Simulation summary

When the (100) face of YTaAl in #129 (10.1 Å thick layer) is calculated with PET-OMAD-S (machine-learned potential), the surface energy σ is 1.60 J m⁻². We ran DFT-HSE06 on a neutral Ge interstitial in Ba2CuGa3Ge4 in P-4m2 (30-atom cell, from the pure elements) (remark: doubtful: it includes the strain energy of another functional's geometry) and found that its formation enthalpy is 1.85 eV. We ran vdW-DF-C09 on the (100) surface of SrZnAsF in P4/nmm (8.1 Å film) (remark: doubtful: it includes the strain energy of another functional's geometry) and found that its surface energy σ is 0.98 J m⁻². When La substituting for Y in YZnGa2 in P4/mmm (1 in 8) is calculated with DFT-r2SCAN, the substitution energy is 0.66 eV. We ran DFT-PBEsol on Fe replacing W in Zr$_2$W$_2$C$_3$ in #166 (site fraction 1/8) and found that its substitution energy is 1.12 eV. We ran HISS on the (11$\bar{2}$0) face of Cd$_4$HgSTe$_4$ in #160 (6.8 Å thick layer) (remark: doubtful: it includes the strain energy of another functional's geometry) and found that its surface energy σ is 0.26 J m⁻². We ran DFT-r2SCAN on the (110) face of V$_8$Ru in #139 (12.6 Å thick layer) and found that its surface energy σ is 2.95 J m⁻². When the (100) face of RhPt$_3$ in #139 (9.7 Å thick layer) is calculated with OFR2, the electron work function is 5.50 eV. We ran r2SCAN+D3(BJ) on In$_2$HfO$_5$ in #63 and found that its calculated direct band gap is 3.200 eV. We ran MACE-MPA-0 (machine-learned potential) on In$_5$GaP$_4$As$_2$ in #8 and found that its formation energy from the elements is -0.26 eV atom⁻¹. We ran DFT (LDA) on the (010) surface of MgCdZn2Se4 in Cm (6.2 Å film) (remark: doubtful: it includes the strain energy of another functional's geometry) and found that its surface energy σ is 0.52 J m⁻². When Ti$_3$SnO$_8$ in #3 is calculated with SevenNet-0 (machine-learned potential), the ΔH$_{mix}$ relative to TiO$_2$ (Pbcn) and SnO$_2$ (Pbcn) is 14.14 meV atom⁻¹. When a two-dimensional structure of HfSSe in #11 (2L) is calculated with DFT (LDA), the electron affinity (EA) is 5.39 eV. When Y$_3$Rh$_3$In$_2$ in #193 is calculated with BLYP, the DOS within ~0.4 eV of E$_F$ is 0.660 states/eV per atom. When NbMoWSe$_6$ in #8 is calculated with rVV10, the average volume per atom is 21.7 Å3/atom. When H$_2$MnAsO$_5$ in #15 is calculated with r2SCAN+rVV10 (remark: not the ground state), the maximum local spin moment is 3.446 μ_B. When S replacing Se in a sheet of Mg$_2$SeI$_2$ (site fraction 1/7) is calculated with WC, the ionisation energy is 6.14 eV. When RbMgBO$_3$ in #198 is calculated with DFT-r2SCAN, the a-axis lattice constant is 6.929 Å. We ran r2SCAN+SOC on MgTi$_2$Nb in #123 and found that its DOS within ~0.4 eV of E$_F$ is 1.238 states/eV per atom. We ran HISS on the (110) surface of MgCdSSe in P4/mmm (13.6 Å film) (remark: doubtful: this k-mesh is coarse for a metal) and found that its ionisation energy is 5.56 eV. When In$_3$CuAl$_3$Ge$_2$ in #189 is calculated with DFT-PBEsol, the DOS within ~0.4 eV of E$_F$ is 0.382 states/eV per atom. We ran DFT-HSE06 on the (001) face of CoPSe in #61 (5.5 Å thick layer) and found that its calculated electronic band gap is 0.73 eV. We ran DFT-PBEsol on Cs4Sn3PbBr12 in I4/m and found that its orientationally averaged effective hole mass (harmonic average) is 0.093 mₑ and its ΔH$_{mix}$ relative to CsPbBr$_3$ (P4/mbm) and CsSnBr$_3$ (P4/mbm) is 1.056 meV atom⁻¹. When a neutral Ag vacancy in AgCu$_2$VSe$_4$ in #111 (supercell size: 32 atoms) is calculated with MS1, the calculated max. energy gap near E$_F$ is 1.077 eV and the calculated energy gap between occupied and unoccupied states is 0.000 eV. We ran DFT-PBEsol on neutral N at an interstitial site in ScHf$_4$In$_5$ in #123 (supercell size: 40 atoms) and found that its DOS within ~0.4 eV of E$_F$ is 0.698 states/eV per atom. We ran PET-MAD-S 1.6 (machine-learned potential) on RaAg$_2$SnSe$_4$ in #23 (remark: without LO-TO splitting) and found that its ω$_{max}$(Γ) is 218 1/cm. We ran PBEsol+DMFT on Cr substituting for Sn in IrSn2 in Fm-3m (1 in 16) and found that its maximum PM-phase persistent d-shell moment is 3.842 μ_B and its maximum instantaneous local moment of a d shell is 4.031 μ_B. When the (100) surface of LaPdSb2 in P4/nmm (4.5 Å film) is calculated with optB88-vdW (remark: doubtful), the DOS within ~0.2 eV of E$_F$ is 0.581 states/eV per atom. We ran AM05 on a neutral Mo vacancy in ScMo$_2$Al$_4$ in #139 (28-atom supercell, referenced to the pure elements) (remark: doubtful: it includes the strain energy of another functional's geometry) and found that its formation enthalpy is 2.20 eV. We ran DFT-r2SCAN on Ba$_2$SrAl$_2$SnO$_9$ in #164 and found that its average volume per atom is 12.4 Å3/atom. We ran DFT-HSE06 on KInP in #2 and found that its average volume per atom is 29.2 Å3/atom. We ran DFT-r2SCAN on Rb$_4$IrO$_4$ in #12 and found that its average volume per atom is 21.4 Å3/atom.